DFT results

| Compound | Case | Theory | Remark | Result |
|---|---|---|---|---|
| gas-phase addition Mo((CH3)3CN)2Cl2 + HCl → Mo((CH3)3CNH)((CH3)3CN)Cl3 | - | ωB97M-V//ωB97X-D3(BJ) | not checked against measurements | H(products) − H(reactants) at 298 K -67.4 kJ/mol; reaction Gibbs energy Δ_rG at 100 °C and 1 bar -10.0 kJ/mol; reaction Gibbs energy Δ_rG at 200 °C and 1 bar 5.3 kJ/mol; reaction Gibbs energy Δ_rG at 300 °C and 1 bar 20.5 kJ/mol; reaction Gibbs energy Δ_rG at 400 °C and 1 bar 35.6 kJ/mol |
| gas-phase protolysis ScCp2Cl + HBr → ScCp2Br + HCl | - | PBE0-D3(BJ)//ωB97X-D3(BJ) | the same calculation in ωB97M-V missed its lab check on transition metals' reaction enthalpies | H(products) − H(reactants) at 298 K -7.2 kJ/mol |
| the gas-phase protolysis W(NH2)2F4 + NH3 → W(NH2)3F3 + HF | - | PW6B95-D3(BJ)//ωB97X-D3(BJ) | the same calculation in ωB97M-V missed its lab check on transition metals' reaction enthalpies | H(products) − H(reactants) at 298 K 44.0 kJ/mol |
| SiHCl2 + HF abstraction channel of the gas-phase F + SiH2Cl2 reaction | - | PW6B95-D3(BJ)//ωB97X-D3(BJ) | - | H(products) − H(reactants) at 298 K -183.1 kJ/mol |
| gas-phase formation of TaBrF4 and HF from TaF5 and HBr by protonolysis | - | r²SCAN-D4//ωB97X-D3(BJ) | the same calculation in ωB97M-V missed its lab check on transition metals' reaction enthalpies | H(products) − H(reactants) at 298 K 37.3 kJ/mol |
| metathesis reaction InH(CH3)2 + SiH4 → InH2(CH3) + SiH3CH3 in the gas phase | - | r²SCAN-D4//ωB97X-D3(BJ) | not checked against measurements | H(products) − H(reactants) at 298 K -21.9 kJ/mol |
| gas-phase formation of Sc(NH2)2Cl and HCl from Sc(NH2)Cl2 and NH3 by protonolysis | - | r²SCAN-D4//ωB97X-D3(BJ) | the same calculation in ωB97M-V missed its lab check on transition metals' reaction enthalpies | H(products) − H(reactants) at 298 K 110.3 kJ/mol |
| gas-phase protolysis Ir(MeCp)(chd) + HBr → Ir(chd)Br + MeCpH | MeCpH: 1-methylcyclopentadiene, chd: 1,3-cyclohexadiene | r²SCAN-D4//ωB97X-D3(BJ) | the same calculation in ωB97M-V missed its lab check on transition metals' reaction enthalpies | H(products) − H(reactants) at 298 K 73.7 kJ/mol |